Calculated properties

InGa4As4Sb (space group Cm), (010) surface, 6.2 Å film by DFT-HSE06 → mean distance to the nearest neighbour 2.486 Å, distance between the film's outermost nuclei 4.815 Å, shortest distance between two atoms 2.420 Å
Al3PtTi2 (space group P63/mmc), (10-10) slab, 8.9 Å film by DFT-PBEsol → mean distance to the nearest neighbour 2.602 Å, distance between the film's outermost nuclei 7.747 Å, shortest distance between two atoms 2.421 Å